Relaxed structures from a DFT study of amorphous Ta72Si18N10; melt-quenched

They can include metastable forms, forms that only their symmetry keeps from distorting, and reference structures, such as a clean host or a free molecule. Many lattices were held, and may come from another functional. Learned potentials proposed many of the starting structures, and made any amorphous part.

A cell of the glass (14 N, 25 Si and 101 Ta atoms), relaxed in PBEsol with its volume free:
140
Lattice="13.0703 0 0 0 13.0703 0 0 0 13.0703" pbc="T T T"
N 5.548 2.346 0.077
Si 5.55 5.45 0.203
N 9.036 11.314 0.295
Ta 0.788 12.737 0.338
Si 2.881 5.039 0.518
Ta 9.954 4.436 0.592
Ta 12.651 9.552 0.565
Ta 6.562 7.769 0.729
Ta 4.195 9.229 0.708
Ta 10.968 11.94 0.745
Ta 1.858 2.718 0.928
Ta 12.923 4.661 0.852
Ta 9.591 9.357 1.097
Ta 5.256 11.887 1.061
Ta 11.981 1.669 1.191
Ta 1.669 7.283 1.256
Ta 4.543 3.407 1.734
Ta 6.33 1.275 1.807
Ta 9.119 1.861 1.857
Ta 11.791 7.205 1.948
Ta 1.822 10.224 1.923
Ta 8.182 12.135 2.016
Ta 4.304 6.377 2.183
Ta 3.457 0.493 2.32
Ta 7.173 4.794 2.284
N 5.182 8.252 2.336
Ta 8.883 6.912 2.367
Si 0.987 1.07 2.588
Ta 6.405 9.909 2.576
Si 13.032 11.977 2.744
N 10.929 2.463 2.857
N 10.113 8.45 2.905
Ta 1.944 5.051 2.976
Ta 10.217 4.441 3.222
Si 10.629 12.595 3.218
Si 3.806 11.246 3.385
Ta 11.43 9.944 3.458
Ta 12.802 3.115 3.603
Ta 3.502 8.759 3.672
Si 12.509 5.598 3.844
N 7.529 11.144 3.757
Ta 0.545 7.954 3.857
Si 5.026 1.931 4.011
Ta 6.206 7.294 3.976
Ta 5.966 12.574 4.037
Ta 7.612 2.647 4.092
Ta 2.543 2.647 4.152
Ta 5.114 4.506 4.352
Ta 10.613 7.335 4.616
Ta 1.176 10.644 4.662
Ta 10.415 1.649 4.793
Si 3.385 6.453 4.851
Ta 0.484 0.762 5.001
N 9.34 3.484 5.035
Ta 8.894 12.013 4.99
Ta 8.165 5.344 5.075
Ta 3.383 0.225 5.186
N 0.852 2.767 5.478
Ta 6.712 10.142 5.48
Ta 1.211 4.788 5.696
Si 8 7.886 5.749
Ta 10.959 4.628 5.795
Ta 11.851 11.942 5.9
Ta 3.689 10.699 6.016
Ta 7.236 0.862 6.109
Ta 12.175 9.158 6.104
Ta 4.755 8.344 6.269
Si 6.658 3.64 6.394
Si 12.53 6.651 6.436
Ta 1.792 8.018 6.407
Ta 5.804 6.032 6.603
Ta 4.184 2.803 6.682
Ta 9.552 9.891 6.694
Si 1.537 12.27 6.656
Ta 12.309 2.507 6.828
Ta 9.044 2.757 7.114
Ta 9.994 7.017 7.321
Si 7.7 11.611 7.331
Ta 3.177 5.664 7.379
Ta 5.142 12.868 7.409
Ta 9.917 0.052 7.482
Si 2.702 1.03 7.861
Ta 0.857 10.276 7.894
Si 6.204 2.038 8.127
Si 3.229 9.301 8.133
Ta 8.058 5.199 8.27
Ta 7.349 8.106 8.365
Ta 5.638 10.269 8.416
Ta 0.018 0.405 8.498
Ta 10.933 4.67 8.497
Ta 0.628 5.554 8.658
N 6.344 6.229 8.722
Ta 5.259 4.323 8.832
Ta 12.389 8.199 8.789
Ta 11.338 10.993 8.799
Ta 3.126 11.785 8.9
Ta 2.34 3.261 8.999
N 9.185 3.618 9.103
Ta 4.69 7.449 9.089
Si 9.81 8.881 9.083
N 11.092 13.039 9.237
Ta 7.428 0.182 9.277
Si 12.827 3.114 9.315
Ta 10.453 1.965 9.583
Ta 1.896 7.745 9.759
Ta 8.116 10.6 9.806
Ta 4.501 1.368 9.918
Si 3.237 5.491 9.958
Si 10.705 6.849 10.148
Ta 7.411 2.903 10.196
Ta 3.64 9.665 10.65
Ta 1.779 0.167 10.668
N 8.561 1.169 10.714
Ta 0.537 10.518 10.778
Ta 9.165 4.882 10.94
Ta 6.503 5.979 10.869
Si 6.074 8.875 10.901
Ta 5.418 11.755 11.043
Ta 11.843 12.758 11.14
Ta 11.814 4.651 11.256
Ta 8.504 8.057 11.298
Ta 10.893 9.671 11.334
Si 2.457 2.463 11.423
Ta 1.409 4.877 11.552
Ta 13.017 7.372 11.582
Ta 9.105 12.393 11.569
Ta 13.007 2.136 11.658
Ta 4.617 3.702 11.666
Ta 3.771 7.026 12.039
Ta 6.803 0.814 12.141
Ta 9.865 1.956 12.264
Si 1.906 8.954 12.417
N 12.356 11.177 12.392
Ta 2.868 11.444 12.528
Ta 10.562 7.072 12.745
Ta 4.035 0.982 12.762
Ta 7.307 10.388 12.768
N 11.588 3.255 12.884
Ta 7.278 3.517 12.901
Si 8.136 6.016 13.007

A cell of the glass (14 N, 25 Si and 101 Ta atoms), relaxed in PBEsol with its volume free:
140
Lattice="13.0424 0 0 0 13.0424 0 0 0 13.0424" pbc="T T T"
Ta 11.344 7.33 0.003
Ta 1.449 7.983 0.051
Ta 12.281 1.742 0.296
Ta 7.903 3.353 0.489
Ta 8.637 6.08 0.548
Si 5.933 1.637 0.624
Ta 1.892 3.057 0.558
Ta 8.19 0.196 0.747
Ta 0.637 12.3 0.742
Ta 10.897 4.304 0.825
Ta 0.504 5.493 0.833
Si 3.218 5.45 0.952
Ta 4.218 8.261 1.032
Ta 6.995 10.274 0.996
Ta 3.371 0.528 1.132
Ta 11.858 10.175 1.204
Si 9.45 11.056 1.435
N 2.606 11.567 1.35
Si 9.9 2.079 1.525
Si 6.696 7.599 1.532
Ta 4.48 10.818 1.981
Ta 9.131 8.627 2.089
Ta 1.634 9.785 2.066
Ta 4.695 3.208 2.156
Si 12.924 3.477 2.182
N 2.702 2.263 2.286
Si 6.88 4.779 2.256
Si 10.408 6.382 2.323
Ta 12.443 7.894 2.333
Ta 11.021 12.917 2.292
Ta 5.652 0.047 2.655
Ta 2.065 7.026 2.669
Ta 0.743 1.187 2.894
Ta 7.648 2.006 2.964
Ta 4.845 6.176 3.06
Ta 9.295 4.284 3.238
Si 13.011 11.607 3.211
Ta 2.157 4.288 3.33
Ta 7.754 11.462 3.36
Ta 7.902 6.665 3.657
Ta 6.104 8.948 3.727
Ta 2.439 11.949 3.651
Ta 12.42 5.395 3.831
Ta 10.842 10.316 3.811
Ta 11.291 2.475 3.87
Ta 3.362 9.005 4.148
Ta 3.093 1.51 4.21
Si 9.449 0.757 4.386
Si 5.516 2.019 4.356
N 1.363 6.031 4.397
Ta 10.589 7.607 4.58
Si 4.303 4.095 4.729
Si 8.507 9.206 4.658
Ta 0.501 7.987 4.786
Ta 6.856 4.201 4.883
Ta 4.885 11.445 4.949
Si 0.526 2.845 5.198
Ta 11.731 12.861 5.155
Ta 3.283 6.458 5.369
N 11.817 9.161 5.429
Si 9.252 11.672 5.363
Ta 7.151 0.439 5.457
Ta 0.246 10.667 5.831
Ta 9.152 2.917 5.912
Ta 9.254 5.716 5.924
Ta 6.465 6.831 6.128
Si 2.761 10.6 6.136
Ta 0.999 5.414 6.349
Ta 11.57 4.529 6.435
Ta 7.043 10.634 6.478
Ta 1.921 0.033 6.629
Si 11.447 1.955 6.597
Ta 2.684 3.217 6.56
N 5.803 12.447 6.637
Ta 4.575 1.248 6.74
Ta 4.634 8.881 6.822
Ta 10.685 10.284 6.882
N 4.59 6.672 6.987
Si 6.878 2.368 7.071
Ta 11.785 7.531 7.131
Ta 9.379 0.341 7.232
Ta 8.701 8.374 7.171
Ta 4.957 4.526 7.304
Ta 1.643 8.305 7.254
N 6.614 8.614 7.423
N 8.113 6.443 7.542
N 0.774 11.616 7.691
Ta 4.212 11.822 7.892
Ta 7.539 4.559 8.024
Ta 12.227 12.914 7.952
Ta 0.388 2.809 8.098
Ta 3.315 6.672 8.591
Ta 12.868 9.977 8.559
Si 8.629 11.267 8.628
Ta 6.785 12.994 8.611
N 0.052 7.87 8.701
N 4.664 0.644 8.822
Ta 9.932 6.061 8.769
Ta 10.726 3.159 8.892
Ta 0.217 5.696 8.993
Ta 2.656 1.361 9.141
Si 2.663 4.07 9.147
Si 8.272 2.27 9.226
Ta 6.932 7.175 9.191
Ta 6.344 9.977 9.218
Ta 5.586 2.459 9.367
Ta 3.592 9.713 9.494
Ta 1.71 11.724 9.589
Ta 9.063 8.977 9.713
Ta 10.845 11.041 9.894
Ta 9.753 0.377 10.131
Ta 5.097 5.121 10.123
Ta 11.549 7.909 10.218
Ta 1.458 8.229 10.283
Ta 12.745 0.471 10.561
Ta 4.582 12.64 10.676
Ta 8.14 4.515 10.796
Ta 0.682 3.371 10.913
Ta 10.995 4.995 11.138
N 6.059 6.657 11.089
Si 9.284 6.935 11.227
Ta 4.186 7.735 11.267
Ta 7.884 11.43 11.267
Ta 7.13 1.184 11.385
Ta 2.517 5.503 11.378
Ta 3.667 2.849 11.496
Si 0.137 6.269 11.487
N 1.054 11.915 11.632
N 11.145 0.998 11.664
Ta 12.84 10.248 11.679
Ta 2.013 0.736 11.831
Ta 9.856 2.558 11.757
Si 6.053 3.427 11.803
Ta 5.272 10.119 11.859
Ta 7.093 8.19 12.039
Ta 9.783 9.442 12.29
Ta 2.667 10.557 12.346
Ta 10.757 12.235 12.575
Ta 5.642 5.654 12.977
Si 5.822 12.374 13.008

A cell of the glass (14 N, 25 Si and 101 Ta atoms), relaxed in PBEsol with its volume free:
140
Lattice="13.0464 0 0 0 13.0464 0 0 0 13.0464" pbc="T T T"
N 1.955 12.252 0.062
Ta 0.255 0.537 0.163
Ta 12.501 3.744 0.157
Ta 3.743 11.122 0.184
Ta 5.739 3.658 0.259
N 0.901 7.957 0.283
Ta 2.884 2.963 0.518
Si 7.605 12.652 0.473
Ta 8.131 8.45 0.655
Ta 5.343 0.939 0.91
Ta 0.829 10.329 0.926
Ta 9.226 3.753 0.994
N 8.317 5.946 1.081
Ta 12.411 6.686 1.109
Ta 3.896 5.639 1.22
Ta 5.07 8.257 1.265
Ta 6.484 10.619 1.407
Si 1.328 4.911 1.588
Ta 10.89 8.832 1.634
Ta 9.168 10.968 1.629
Ta 2.536 0.232 1.787
Ta 11.761 11.791 1.788
Ta 1.877 7.512 2.082
Ta 11.624 1.651 2.266
Si 7.087 2.59 2.29
Si 4.662 12.06 2.423
Ta 8.861 0.629 2.526
Ta 6.74 5.441 2.468
Ta 9.749 6.121 2.614
Ta 11.963 4.312 2.838
Ta 1.232 2.64 2.948
Ta 2.998 9.961 2.853
Ta 4.623 3.254 2.957
N 4.486 5.303 3.246
Ta 7.553 8.309 3.291
Si 1.034 11.744 3.278
Ta 12.903 9.439 3.534
Ta 9.35 3.261 3.701
Ta 4.484 7.459 3.713
Si 10.565 10.448 3.729
N 10.3 1.241 3.899
N 12.917 1.317 3.891
Si 3.336 1.389 3.933
Ta 6.419 0.182 3.977
Ta 2.411 5.403 3.965
Si 5.672 10.141 3.976
Ta 12.707 6.68 4.059
N 6.42 6.727 4.273
Ta 11.768 12.651 4.389
Ta 10.275 8.003 4.605
Ta 8.203 10.855 4.591
Ta 3.574 12.001 4.637
Si 1.869 8.065 4.703
Ta 8.1 5.664 4.893
Ta 6.859 2.829 5
Si 10.625 5.188 5.024
Si 0.376 4.194 5.101
Ta 11.639 2.387 5.243
Ta 1.299 0.8 5.319
Ta 5.227 5.149 5.335
Ta 9.149 0.388 5.481
Ta 3.808 9.539 5.625
N 4.914 3.136 5.706
Ta 2.853 3.33 5.739
Ta 1.058 10.872 5.714
Ta 6.377 8.14 5.859
Ta 4.638 1.02 6.086
Ta 11.255 10.525 6.242
Ta 3.54 6.948 6.48
Si 9.067 9.173 6.521
Ta 6.075 11.314 6.451
Ta 9.393 3.247 6.551
Ta 1.13 6.105 6.589
Ta 9.41 6.564 7.131
Ta 11.972 7.908 7.148
N 13.04 9.671 7.07
Ta 11.654 0.156 7.211
Ta 7.111 1.069 7.219
Ta 11.949 4.945 7.32
Ta 3.383 11.625 7.33
Ta 7.415 4.647 7.445
Ta 0.57 2.746 7.5
Ta 1.845 8.816 7.603
Si 1.076 12.886 7.643
Ta 8.857 11.571 7.676
Ta 5.233 3.107 7.929
Si 4.787 9.08 8.009
Si 9.393 1.082 8.081
Ta 5.518 6.312 8.052
N 10.946 11.436 8.239
Ta 2.878 1.61 8.35
Ta 2.866 4.775 8.336
Ta 7.546 8.422 8.326
Si 9.863 4.603 8.767
Ta 11.288 2.438 8.923
Ta 12.902 10.822 8.859
Ta 4.994 0.039 9.059
N 6.37 1.64 9.116
N 1.825 3.168 9.179
Ta 0.424 6.864 9.437
Ta 8.023 2.91 9.528
Ta 6.583 10.646 9.513
Si 2.432 12.409 9.546
Ta 10.271 9.882 9.576
Ta 10.618 6.982 9.743
Ta 3.353 7.274 9.725
N 8.696 11.355 9.793
Ta 8.023 5.924 9.947
Ta 7.743 0.196 9.993
Ta 0.245 0.579 10.026
Ta 10.499 12.758 10.041
Ta 0.223 4.101 10.084
Si 1.531 9.08 10.127
N 1.992 5.567 10.175
Si 5.889 7.475 10.245
Ta 3.797 10.431 10.196
Ta 5.558 4.839 10.346
Ta 3.115 3.817 10.872
Ta 8.149 8.339 10.935
Ta 5.464 2.051 11.007
Ta 10.283 4 11.272
Ta 1.255 11.234 11.449
Si 11.63 1.846 11.489
Si 12.139 5.879 11.603
Ta 3.077 0.534 11.676
Si 1.146 2.355 11.739
Ta 5.735 12.246 11.748
Si 7.758 4.197 11.752
Ta 12.695 8.504 11.751
Ta 8.466 10.934 11.832
Si 4.303 6.718 12.018
Ta 5.708 9.327 12
Si 10.231 8.96 12.111
Ta 11.569 11.137 12.125
Ta 1.635 6.067 12.247
Ta 7.867 1.826 12.476
Ta 2.69 8.702 12.501
Ta 6.737 6.336 12.704
Ta 9.823 6.363 12.661
Ta 10.123 0.326 13.001
